Ti2InN (space group R3m, no. 160), neutral B in an interstitial position, cell size N_atoms = 28
functional: r²SCAN
density of states N(E) averaged over approximately EF ± 0.4 eV: 0.496 states/eV per atom